{"formula": "BaYAu2Ge2", "sg": "P-6m2", "case": "(10-12) surface", "xc": "GGA-PBE", "surface energy [J/m2]": 0.6}
{"formula": "hP16-WB3(0001) surface", "sg": "P6_3/mmc, hexagonal", "xc": "r2SCAN meta-GGA", "surface energy [J/m2]": 4.1}
{"formula": "Ir2Si(111) surface", "sg": "Fm-3m, cubic", "xc": "r2SCAN meta-GGA", "surface energy [J/m2]": 2.3}
{"formula": "C16 Zr2Fe(211) surface", "case": "no spin", "xc": "GGA-PBE", "surface energy [J/m2]": 1.8}
{"formula": "inverse perovskite Ba3PbO(100) surface", "xc": "GGA-PBE", "surface energy [J/m2]": 0.5}
{"formula": "zavaritskite (BiOF)", "sg": "P4/nmm", "case": "(001) surface", "xc": "r²SCAN+rVV10", "surface energy [J/m2]": 0.4}
{"formula": "CsIrPtSb2(001) surface", "sg": "I-4m2, tetragonal", "xc": "r²SCAN+rVV10", "surface energy [J/m2]": 0.4}
{"formula": "Ca3La8N9H2(010) surface", "sg": "C2/m, monoclinic", "xc": "r²SCAN+rVV10", "surface energy [J/m2]": 0.8}
{"formula": "perovskite SrHfS3", "sg": "Pnma", "case": "(010) surface", "xc": "r²SCAN+rVV10", "surface energy [J/m2]": 0.8}
{"formula": "Ba2Sc3Rh9(001) surface", "sg": "P4/mmm, tetragonal", "xc": "r2SCAN meta-GGA", "surface energy [J/m2]": 0.7}
{"formula": "La4NiBe(015) surface", "sg": "Amm2, orthorhombic", "xc": "r2SCAN meta-GGA", "surface energy [J/m2]": 0.8}
{"formula": "BiAl3O6(0001) surface", "sg": "P-3, trigonal", "xc": "r²SCAN+D4", "surface energy [J/m2]": 0.1}
{"formula": "La2IrAg(211) surface", "sg": "Fm-3m, cubic", "xc": "GGA-PBE", "surface energy [J/m2]": 0.7}
{"formula": "MgOs(001) surface", "sg": "P4/nmm, tetragonal", "xc": "GGA-PBE", "surface energy [J/m2]": 0.7}
{"formula": "CdZnSeS(10-14) surface", "sg": "R3m, rhombohedral", "xc": "r²SCAN+rVV10", "surface energy [J/m2]": 0.7}
{"formula": "AcIn", "sg": "Pm-3m", "case": "(100) surface", "xc": "r²SCAN+rVV10", "surface energy [J/m2]": 1.1}
{"formula": "LaCuC(101) surface", "sg": "P4_2/mmc, tetragonal", "xc": "r2SCAN meta-GGA", "surface energy [J/m2]": 1.3}
{"formula": "Y2Hf5Be12(0001) surface", "sg": "R-3m, rhombohedral", "xc": "r2SCAN meta-GGA", "surface energy [J/m2]": 0.8}
{"formula": "cubic Rb3Sb(111) surface", "xc": "r²SCAN+rVV10", "surface energy [J/m2]": 0.2}
{"formula": "BaNiSn(101) surface", "sg": "Pnma, orthorhombic", "case": "no spin", "xc": "r2SCAN meta-GGA", "surface energy [J/m2]": 0.4}
{"formula": "RhB3S3", "sg": "Cm", "case": "(021) surface", "xc": "r2SCAN meta-GGA", "remark": "may be polar", "surface energy [J/m2]": 1.1}
{"formula": "Sc2OsTl", "sg": "Fm-3m", "case": "(100) surface, another cut", "xc": "r²SCAN+rVV10", "surface energy [J/m2]": 1.9}
{"formula": "CaLaNi4", "sg": "P63mc", "case": "(0001) surface, no spin", "xc": "r2SCAN meta-GGA", "surface energy [J/m2]": 1.0}
{"formula": "ThNi2H2", "sg": "P6/mmm", "case": "(0001) surface, no spin", "xc": "r²SCAN+rVV10", "surface energy [J/m2]": 1.8}